Simulation summary

PBEsol predicts that a neutral tungsten vacancy defect in cubic WO3 (32-atom cell, W-rich) (remark: doubtful) has an energy of formation of 18.58 eV. PET-OMat-S (machine-learned potential) predicts that a neutral Li interstitial in SnGeSb2Te5 in Cm (36-atom cell, from the pure elements) has an energy of formation of -1.62 eV. As measured, Te (P3121) has a vacancy formation energy of 0.8 eV (single crystal, approximate, from quenched-in acceptor concentration attributed to vacancies, quenching). PBEsol predicts that a neutral Te vacancy in trigonal Te in P3121 (27-atom cell, from the pure elements) has an energy of formation of 0.95 eV. MACE-MPA-0 (machine-learned potential) gives a neutral nitrogen vacancy defect (next to 3 Si) in ordered Ge0.5Si2.5N4 in I-4 (28-atom cell, from the pure elements) an energy of formation of 4.32 eV.